{"formula": "PdInAgCu", "sg": "#99", "xc": "r²SCAN", "crystallographic density D_x [g/cm³]": 9.983, "avg. NN distance r_NN [Å]": 2.684, "lattice constant a [Å]": 3.363, "c lattice constant [Å]": 5.774, "mean bond length between the In site and its 12 nearest neighbours [Å]": 2.929}
{"formula": "LiBa2CuO4", "sg": "#123", "xc": "HSE", "crystallographic density D_x [g/cm³]": 5.611, "avg. NN distance r_NN [Å]": 2.124, "lattice constant a [Å]": 5.690, "c lattice constant [Å]": 3.740, "average distance between Ba and its 8 nearest neighbours [Å]": 2.750}
{"formula": "Pd5PtCu2", "sg": "#139", "xc": "r²SCAN", "crystallographic density D_x [g/cm³]": 12.51, "avg. NN distance r_NN [Å]": 2.715, "lattice constant a [Å]": 5.439, "c lattice constant [Å]": 7.665, "average distance between Pd and its 12 nearest neighbours [Å]": 2.716, "average distance between Pt and its 12 nearest neighbours [Å]": 2.716}
{"formula": "Ag2ZnHfTe4", "sg": "I-42m", "xc": "r²SCAN", "crystallographic density D_x [g/cm³]": 6.282, "avg. NN distance r_NN [Å]": 2.714, "lattice constant a [Å]": 6.323, "c lattice constant [Å]": 12.82, "mean bond length between the Hf site and its 4 nearest neighbours [Å]": 2.747}
{"formula": "TaSi7C2Ge6", "sg": "#44", "xc": "r²SCAN", "crystallographic density D_x [g/cm³]": 4.648, "avg. NN distance r_NN [Å]": 2.182, "lattice constant a [Å]": 7.492, "b [Å]": 7.566, "c lattice constant [Å]": 10.55, "mean bond length between the Ta site and its 4 nearest neighbours [Å]": 2.440}
{"formula": "Al2PBi", "sg": "#122", "xc": "r²SCAN", "crystallographic density D_x [g/cm³]": 4.785, "avg. NN distance r_NN [Å]": 2.479, "lattice constant a [Å]": 5.912, "c lattice constant [Å]": 11.67, "mean bond length between the Al site and its 4 nearest neighbours [Å]": 2.559}
{"formula": "Mg2Cd2ZnS5", "sg": "#119", "xc": "r²SCAN", "crystallographic density D_x [g/cm³]": 3.593, "avg. NN distance r_NN [Å]": 2.450, "lattice constant a [Å]": 4.019, "c lattice constant [Å]": 28.56, "mean bond length between the S site and its 4 nearest neighbours [Å]": 2.467}
{"formula": "ZnGa2STeSe2", "sg": "#1", "xc": "r²SCAN", "crystallographic density D_x [g/cm³]": 4.949, "avg. NN distance r_NN [Å]": 2.392, "lattice constant a [Å]": 5.612, "b [Å]": 5.638, "c lattice constant [Å]": 6.709, "average distance between Se and its 3 nearest neighbours [Å]": 2.445}
{"formula": "Nb4V2CuAu3", "sg": "#38", "xc": "r²SCAN", "crystallographic density D_x [g/cm³]": 11.51, "avg. NN distance r_NN [Å]": 2.740, "lattice constant a [Å]": 4.641, "b [Å]": 4.643, "c lattice constant [Å]": 15.11, "average distance between Au and its 14 nearest neighbours [Å]": 2.968}
{"formula": "Sr2NH", "sg": "#160", "xc": "HSE", "crystallographic density D_x [g/cm³]": 3.941, "avg. NN distance r_NN [Å]": 2.638, "lattice constant a [Å]": 3.751, "c lattice constant [Å]": 19.73, "mean bond length between the Sr site and its 6 nearest neighbours [Å]": 2.728}
{"formula": "Rb2Fe3IrAs4", "sg": "#21", "xc": "r²SCAN", "remark": "doubtful", "crystallographic density D_x [g/cm³]": 6.119, "avg. NN distance r_NN [Å]": 2.633, "lattice constant a [Å]": 5.553, "b [Å]": 14.61, "c lattice constant [Å]": 5.557, "average distance between Ir and its 4 nearest neighbours [Å]": 2.455}
{"formula": "Pb2GeSn", "sg": "#115", "xc": "GGA-PBEsol", "crystallographic density D_x [g/cm³]": 7.233, "avg. NN distance r_NN [Å]": 2.797, "lattice constant a [Å]": 4.612, "c lattice constant [Å]": 6.539, "mean bond length between the Pb site and its 4 nearest neighbours [Å]": 2.828}
{"formula": "Te4O4SeS3", "sg": "#8", "xc": "r²SCAN+D3(BJ)", "crystallographic density D_x [g/cm³]": 5.367, "avg. NN distance r_NN [Å]": 2.128, "lattice constant a [Å]": 8.567, "b [Å]": 7.210, "c lattice constant [Å]": 8.282, "lattice angle β of the conventional cell [°]": 115.0}
{"formula": "BaSr3Ca4Sb4", "sg": "#38", "xc": "r²SCAN", "crystallographic density D_x [g/cm³]": 4.088, "avg. NN distance r_NN [Å]": 3.368, "lattice constant a [Å]": 6.966, "b [Å]": 6.967, "c lattice constant [Å]": 17.53, "average distance between Sr and its 13 nearest neighbours [Å]": 3.917}
{"formula": "BaGa", "sg": "#74", "xc": "GGA-PBEsol", "crystallographic density D_x [g/cm³]": 5.773, "avg. NN distance r_NN [Å]": 2.943, "lattice constant a [Å]": 4.189, "b [Å]": 5.600, "c lattice constant [Å]": 10.16, "mean bond length between the Ga site and its 2 nearest neighbours [Å]": 2.521}
{"formula": "PdPtIn2", "sg": "#225", "xc": "r²SCAN", "crystallographic density D_x [g/cm³]": 12.57, "avg. NN distance r_NN [Å]": 2.835, "lattice constant a [Å]": 6.548, "mean bond length between the Pt site and its 8 nearest neighbours [Å]": 2.835}
{"formula": "HfTa2Nb2", "sg": "C2/m", "xc": "r²SCAN", "crystallographic density D_x [g/cm³]": 12.83, "avg. NN distance r_NN [Å]": 2.844, "lattice constant a [Å]": 13.81, "b [Å]": 4.687, "c lattice constant [Å]": 2.934, "lattice angle β of the conventional cell [°]": 98.04}
{"formula": "Y2OH4", "sg": "#166", "xc": "r²SCAN", "crystallographic density D_x [g/cm³]": 4.816, "avg. NN distance r_NN [Å]": 2.170, "lattice constant a [Å]": 3.555, "c lattice constant [Å]": 18.70, "mean bond length between the O site and its 14 nearest neighbours [Å]": 2.581}
{"formula": "Na3VS3Se", "sg": "#160", "xc": "HSE", "crystallographic density D_x [g/cm³]": 1.504, "avg. NN distance r_NN [Å]": 2.401, "lattice constant a [Å]": 9.873, "c lattice constant [Å]": 11.57, "mean bond length between the Na site and its 4 nearest neighbours [Å]": 2.818}
{"formula": "ZrRuNiSi2", "sg": "#119", "xc": "r²SCAN", "crystallographic density D_x [g/cm³]": 7.056, "avg. NN distance r_NN [Å]": 2.441, "lattice constant a [Å]": 3.818, "c lattice constant [Å]": 9.919, "mean bond length between the Ni site and its 4 nearest neighbours [Å]": 2.315}
{"formula": "Mg2Zn3Se3TeS", "sg": "Cm", "xc": "r²SCAN", "crystallographic density D_x [g/cm³]": 4.340, "avg. NN distance r_NN [Å]": 2.457, "lattice constant a [Å]": 13.74, "b [Å]": 4.096, "c lattice constant [Å]": 10.11, "lattice angle β of the conventional cell [°]": 120.4}
{"formula": "MgZn2Hg2Te5", "sg": "#44", "xc": "HSE", "crystallographic density D_x [g/cm³]": 6.121, "avg. NN distance r_NN [Å]": 2.733, "lattice constant a [Å]": 4.499, "b [Å]": 4.506, "c lattice constant [Å]": 31.96, "mean bond length between the Zn site and its 4 nearest neighbours [Å]": 2.687}
{"formula": "RhSn", "sg": "#194", "xc": "r²SCAN", "crystallographic density D_x [g/cm³]": 9.665, "avg. NN distance r_NN [Å]": 2.677, "lattice constant a [Å]": 3.913, "c lattice constant [Å]": 5.742, "mean bond length between the Rh site and its 8 nearest neighbours [Å]": 2.725}
{"formula": "Nb3C2", "sg": "#167", "xc": "r²SCAN", "crystallographic density D_x [g/cm³]": 7.727, "avg. NN distance r_NN [Å]": 2.172, "lattice constant a [Å]": 5.475, "c lattice constant [Å]": 15.04, "mean bond length between the Nb site and its 4 nearest neighbours [Å]": 2.207}
{"formula": "K2ZnGeO4", "sg": "#82", "xc": "r²SCAN", "crystallographic density D_x [g/cm³]": 3.843, "avg. NN distance r_NN [Å]": 2.024, "lattice constant a [Å]": 5.700, "c lattice constant [Å]": 7.452, "mean bond length between the Zn site and its 4 nearest neighbours [Å]": 1.957}
{"formula": "TaNb4W", "sg": "#12", "xc": "r²SCAN", "crystallographic density D_x [g/cm³]": 11.58, "avg. NN distance r_NN [Å]": 2.809, "lattice constant a [Å]": 10.40, "b [Å]": 3.259, "c lattice constant [Å]": 6.570, "lattice angle β of the conventional cell [°]": 108.5}
{"formula": "CaScAs", "sg": "#129", "xc": "r²SCAN", "crystallographic density D_x [g/cm³]": 3.790, "avg. NN distance r_NN [Å]": 2.960, "lattice constant a [Å]": 4.213, "c lattice constant [Å]": 7.898, "mean bond length between the Ca site and its 4 nearest neighbours [Å]": 3.073}
{"formula": "Cs4Mg2Pb2As3P", "sg": "Fmm2", "xc": "GGA-PBEsol", "crystallographic density D_x [g/cm³]": 5.204, "avg. NN distance r_NN [Å]": 3.119, "lattice constant a [Å]": 9.812, "b [Å]": 10.15, "c lattice constant [Å]": 16.03, "mean bond length between the Pb site and its 4 nearest neighbours [Å]": 2.864}
{"formula": "LaYIn2S6", "sg": "#31", "xc": "r²SCAN", "crystallographic density D_x [g/cm³]": 4.719, "avg. NN distance r_NN [Å]": 2.628, "lattice constant a [Å]": 9.648, "b [Å]": 7.206, "c lattice constant [Å]": 6.578, "average distance between Y and its 6 nearest neighbours [Å]": 2.809}
{"formula": "ScHf2N2", "sg": "#71", "xc": "r²SCAN", "crystallographic density D_x [g/cm³]": 10.17, "avg. NN distance r_NN [Å]": 2.224, "lattice constant a [Å]": 3.248, "b [Å]": 4.446, "c lattice constant [Å]": 9.723, "mean bond length between the Hf site and its 4 nearest neighbours [Å]": 2.216}
{"formula": "InAl4BSb6", "sg": "#156", "xc": "r²SCAN", "crystallographic density D_x [g/cm³]": 4.670, "avg. NN distance r_NN [Å]": 2.593, "lattice constant a [Å]": 4.315, "c lattice constant [Å]": 21.26, "average Sb-site bond length (first coordination sphere) [Å]": 2.637}
{"formula": "RuCuAl", "sg": "#129", "xc": "r²SCAN", "crystallographic density D_x [g/cm³]": 8.286, "avg. NN distance r_NN [Å]": 2.518, "lattice constant a [Å]": 2.945, "c lattice constant [Å]": 8.852, "mean bond length between the Ru site and its 14 nearest neighbours [Å]": 2.775}